First-principles data

PBEsol gives the (001) surface of Sc₅GeS₄ (space group I4/m, No. 87) (film thickness 10.4 Å) a density of states within about 0.2 eV of the Fermi energy of 0.382 states/eV per atom.
PBEsol+DMFT predicts that Ta substituting for Cr in rock-salt CrN (space group Fm-3m) (1 in 16) (remark: not the ground state) has a largest long-lived d-shell local moment in the paramagnetic state of 2.638 μB and a largest instantaneous d-shell magnetic moment of 2.913 μB.